First-principles data

Task: estimate the r²SCAN result for K₂SiCl₆ (Fm3̄m, #225) (remark: doubtful).
Answer: orientationally averaged effective hole mass (harmonic average) 1.442 m_e